[Pb(NH3)3(H2O)2]2+ cation in aqueous media, roughly square pyramidal, singlet; ωB97M-V/SMD//B3LYP-D4 with no outer waters; lowest Wiberg bond order from Pb to ammonia: 0.35; highest Wiberg bond order from Pb to ammonia: 0.40; Wiberg bond order from Pb to water: 0.14
[Pb(NH3)5]2+ cation in aqueous media, roughly square pyramidal, singlet; ωB97M-V/SMD//B3LYP-D4 with no outer waters; lowest Wiberg bond order from Pb to ammonia: 0.27; highest Wiberg bond order from Pb to ammonia: 0.37